Computed values

HSE06 run on 3C-SiC, molybdenum at the silicon position, 3C polytype, charge 0, spin 1, about Td symmetry, nucleus: Mo with 4 C at 2.03 Å, part of the defect and with the most spin finished: net spin on the atom (in its Voronoi cell) = 1.574 electrons, net s spin on the atom (in its PAW sphere) = 0.009 electrons, net p spin on the atom (in its PAW sphere) = -0.007 electrons, net d spin on the atom (in its PAW sphere) = 1.369 electrons